Computed values

[DFT (PBE)] hcp Pd (space group P63/mmc), (10-10) surface, 4.8 Å film: average distance from each atom to its closest neighbor = 2.701 Å, slab thickness between the outermost nuclei = 2.357 Å, shortest interatomic distance d_min = 2.701 Å
[DFT (PBEsol)] Ga3AlAs3Sb (space group Cm), (010) surface, 8.2 Å film: average distance from each atom to its closest neighbor = 2.473 Å, slab thickness between the outermost nuclei = 7.087 Å, shortest interatomic distance d_min = 2.440 Å
[DFT-LDA] MgZn3O4 (space group Amm2), (010) surface, 7.7 Å film (remark: doubtful: the cell's symmetry or starting geometry may have kept it from a lower structure): average distance from each atom to its closest neighbor = 1.870 Å, slab thickness between the outermost nuclei = 6.798 Å, shortest interatomic distance d_min = 1.827 Å
[rev-vdW-DF2] PbSe, thin (110)-oriented layer, thickness ≈ 13 Å, Sn substituted for the outermost Pb: average distance from each atom to its closest neighbor = 2.881 Å, height difference Δz between the highest and lowest atoms = 10.69 Å, distance from a substituted site to the nearest host atom in the film = 2.834 Å
[DFT (PBE)] In₂GaAs₃(100) (space group Imm2), film 4.3 angstroms in thickness: average distance from each atom to its closest neighbor = 2.509 Å, slab thickness between the outermost nuclei = 2.697 Å, shortest interatomic distance d_min = 2.431 Å
[DFT (PBE)] Pb₅S₄Se(010) (space group C2/m), film 4.3 angstroms in thickness: average distance from each atom to its closest neighbor = 2.738 Å, slab thickness between the outermost nuclei = 2.127 Å, shortest interatomic distance d_min = 2.719 Å
[DFT (PBEsol)] CdZnS₂(112̄0) (space group P3m1), film 3.9 angstroms in thickness: average distance from each atom to its closest neighbor = 2.321 Å, slab thickness between the outermost nuclei = 2.584 Å, shortest interatomic distance d_min = 2.240 Å
[DFT (PBE)] LaNiBN(100) (space group P4/nmm), film 3.8 angstroms in thickness: average distance from each atom to its closest neighbor = 1.835 Å, slab thickness between the outermost nuclei = 1.879 Å, shortest interatomic distance d_min = 1.427 Å
[DFT (PBE)] rock-salt ScN (space group Fm-3m), (110) surface, 8.0 Å film: average distance from each atom to its closest neighbor = 2.161 Å, slab thickness between the outermost nuclei = 6.200 Å, shortest interatomic distance d_min = 2.129 Å
[DFT (PBE)] Ga₂Al₃P₄As(112̄0) (space group R3m), film 3.9 angstroms in thickness: average distance from each atom to its closest neighbor = 2.320 Å, slab thickness between the outermost nuclei = 2.669 Å, shortest interatomic distance d_min = 2.300 Å
[r2SCAN meta-GGA] PaSb₂(100) (space group P4/nmm), film 8.6 angstroms in thickness: average distance from each atom to its closest neighbor = 3.038 Å, slab thickness between the outermost nuclei = 6.850 Å, shortest interatomic distance d_min = 2.993 Å
[rev-vdW-DF2] SnBiSbSe₄ (space group R3m), two-dimensional crystal, 1-layer slab: average distance from each atom to its closest neighbor = 2.903 Å, height difference Δz between the highest and lowest atoms = 10.53 Å, length of lattice vector a = 4.132 Å
[DFT (PBEsol)] InGaN2, (11-20) film, about 8 Å thick (on the ordered crystal's own axes), with Sb for the outermost In: average distance from each atom to its closest neighbor = 1.955 Å, height difference Δz between the highest and lowest atoms = 7.272 Å, distance from a substituted site to the nearest host atom in the film = 2.054 Å
[DFT (PBE)] CdHgZn₂Cl₈, two-dimensional crystal: average distance from each atom to its closest neighbor = 2.529 Å, height difference Δz between the highest and lowest atoms = 2.858 Å, length of lattice vector a = 7.529 Å, unit cell dimension b = 13.13 Å, mean bond length at the Cd site for 6-fold coordination = 2.659 Å, mean bond length at the Hg site for 6-fold coordination = 2.694 Å
[DFT (PBEsol)] Ir₂AlSi₂(101̄0) (space group P3̄m1), film 3.6 angstroms in thickness: average distance from each atom to its closest neighbor = 2.342 Å, slab thickness between the outermost nuclei = 2.273 Å, shortest interatomic distance d_min = 2.305 Å
[DFT (PBE)] Sc₂VN₃(101̄0) (space group P3̄m1), film 10.7 angstroms in thickness: average distance from each atom to its closest neighbor = 2.065 Å, slab thickness between the outermost nuclei = 9.531 Å, shortest interatomic distance d_min = 1.856 Å